* MgCd3Se2Te2 [Cmm2]: PBEsol+D3 hole conductivity effective mass (directional harmonic mean) 0.240 m_e
* rhombohedral Al$_2$Ga$_3$P$_2$As$_3$ [R3m]: DD-RSH-CAM+SOC computed minimum vertical band gap 2.065 eV
* orthorhombic RhNiMnSc [Pmmm]: PBEsol+DMFT long-time d-shell moment in the paramagnet (maximum over sites) 3.757 μ_B, maximum instantaneous local moment of a d shell 3.877 μ_B
* monoclinic Bi$_3$Sn$_2$Zn$_2$As [C2]: DFT-LDA lowest zone-center optical phonon frequency (negative if imaginary) 35.37 cm-1